Calculations on Ta-site Au (site 2 of 2) in 4Hb-TaSe2 (sublattice concentration 1/12) with HSE06+D3(BJ) yield a substitution energy E_sub of 4.61 eV.
Calculations on Ti-site Mn in LiNbO3-type ZnTiO3 in R3c (sublattice concentration 1/8) with r2SCAN+rVV10 yield a substitution energy E_sub of 4.12 eV.
Calculations on Pd substituting for Ru in Ru in Fm-3m (1 in 27) with PET-OMat-S (machine-learned potential) yield a substitution energy E_sub of 0.22 eV.
With hybrid DFT (HSE06), we obtain for C substituting for P (site 1 of 4) in In2PAs in R3m (1 in 12) (remark: doubtful: it includes the strain energy of another functional's geometry) a substitution energy E_sub of 3.92 eV.
With DFT (PBEsol), we obtain for Pt-site Ga in rhombohedral Sr2PtPd3 in R-3m (sublattice concentration 1/4) a substitution energy E_sub of -0.13 eV.
With HSE06+D3(BJ), we obtain for S-site Cl (next to 2 Pt and 1 Zr) in monoclinic ZrPt3S3Se5 in Pm (sublattice concentration 1/6) a substitution energy E_sub of 0.34 eV.
With PET-OMat-S+D3(BJ) (machine-learned potential), we obtain for Se-site Sb (site 3 of 3) in trigonal ZrSn2Se6 in P-3m1 (sublattice concentration 1/24) a substitution energy E_sub of 1.42 eV.
Calculations on Au substituting for Pd (4-fold site) in Y2Pd3AgAl4 in C222 (1 in 9) with hybrid DFT (HSE06) (remark: doubtful: it includes the strain energy of another functional's geometry) yield a substitution energy E_sub of 0.55 eV.
With r2SCAN+rVV10, we obtain for Zn-site Ga in tetragonal BaZnSe2 in P4_2/m (sublattice concentration 1/8) (remark: doubtful: it includes the strain energy of another functional's geometry) a substitution energy E_sub of 1.53 eV.
Calculations on I-site S (site 2 of 3) in orthorhombic ZrI2Cl in Amm2 (sublattice concentration 1/16) with DFT-LDA (remark: doubtful: it includes the strain energy of another functional's geometry) yield a substitution energy E_sub of -0.54 eV.
With optB86b-vdW, we obtain for Sn-site Ta in trigonal IrSn in P-3m1 (sublattice concentration 1/18) (remark: doubtful: it includes the strain energy of another functional's geometry) a substitution energy E_sub of 0.01 eV.
With hybrid DFT (HSE06), we obtain for Al substituting for Cd in Cs2CdI4 in P21/m (1 in 4) a substitution energy E_sub of 1.29 eV.
With r2SCAN+SOC, we obtain for In substituting for Ge (3-fold site) in Ca3Pt2Rh2Ge4 in C2/m (1 in 12) (remark: doubtful: it includes the strain energy of another functional's geometry) a substitution energy E_sub of 0.68 eV.
With hybrid DFT (HSE06), we obtain for Nb substituting for In in Pd3In in Pm-3m (1 in 8) (remark: doubtful) a substitution energy E_sub of -0.82 eV.
With r2SCAN+rVV10, we obtain for Pt substituting for Pd in Mg5Pd in P31m (1 in 12) (remark: doubtful: it includes the strain energy of another functional's geometry) a substitution energy E_sub of -0.56 eV.
With SevenNet-l3i5 (machine-learned potential), we obtain for Bi substituting for Sn (site 4 of 5) in Sn7Ge2Si7 in P2 (1 in 14) a substitution energy E_sub of 0.65 eV.
Calculations on Y-site Ta (next to 12 Cu, 1 Ga and 3 Y) in monoclinic Y3Cu8Ga in Cm (sublattice concentration 1/9) with DFT (PBEsol) yield a substitution energy E_sub of 1.81 eV.
With DFT (r2SCAN), we obtain for Ga substituting for In in Zr6AgIn in Pm-3 (1 in 4) a substitution energy E_sub of -0.23 eV.
With DFT (PBEsol), we obtain for Cl-site Se in cubic Fr2PtCl6 in Fm-3m (sublattice concentration 1/24) a substitution energy E_sub of 2.25 eV.
Calculations on Si-site Cd in tetragonal Ta2Si in I4/mcm (sublattice concentration 1/8) with r2SCAN-L (remark: doubtful: it includes the strain energy of another functional's geometry) yield a substitution energy E_sub of 3.62 eV.
Calculations on Cr-site Mn in tetragonal CrPt2Pd in P4/mmm (sublattice concentration 1/8) with hybrid DFT (HSE06) (remark: doubtful: it includes the strain energy of another functional's geometry) yield a substitution energy E_sub of -0.93 eV.
Calculations on Ga-site Cd in trigonal GaAl3As2Sb2 in P3m1 (sublattice concentration 1/4) with DFT-LDA (remark: doubtful: it includes the strain energy of another functional's geometry) yield a substitution energy E_sub of 0.50 eV.
With PET-MAD-S 1.6 (machine-learned potential), we obtain for Cs-site Ba in monoclinic Cs2Ge3Te5 in C2/m (sublattice concentration 1/6) a substitution energy E_sub of -1.37 eV.
With DFT (PBEsol), we obtain for Ti-site Nb (site 2 of 4) in tetragonal Ti4Cu3Al in P4mm (sublattice concentration 1/16) a substitution energy E_sub of 0.48 eV.
With DFT (PBEsol), we obtain for Pb substituting for Sr in rock-salt SrO in Fm-3m (1 in 16) a substitution energy E_sub of 3.39 eV.
With DFT (PBEsol), we obtain for As substituting for Se in Cd3SeTe2 in Cc (1 in 6) a substitution energy E_sub of 1.83 eV.
With r2SCAN+SOC, we obtain for S substituting for Te in AgInSeTe in R3m (1 in 7) (remark: doubtful: it includes the strain energy of another functional's geometry) a substitution energy E_sub of -0.54 eV.
Calculations on Sb substituting for Ge (site 3 of 3) in SnGe5Te6 in Pm (1 in 10) with DFT-LDA (remark: doubtful: it includes the strain energy of another functional's geometry) yield a substitution energy E_sub of 0.53 eV.
Calculations on Pb substituting for Ga (3-fold site) in Ba2Sr3InGa5 in P-6m2 (1 in 20) with r2SCAN+SOC yield a substitution energy E_sub of -0.04 eV.
Calculations on Pt-site Ga in tetragonal PtPd2Ni9 in P4/mmm (sublattice concentration 1/4) with DFT (r2SCAN) yield a substitution energy E_sub of -0.62 eV.
Calculations on Hf substituting for Nb in Nb2PdAl3 in P63/mmc (1 in 12) with DFT-LDA (remark: doubtful: it includes the strain energy of another functional's geometry) yield a substitution energy E_sub of -0.19 eV.
With MACE-MPA-0+D3(BJ) (machine-learned potential), we obtain for Ga substituting for Hf in HfSnSe4 in P-3m1 (1 in 4) a substitution energy E_sub of 3.46 eV.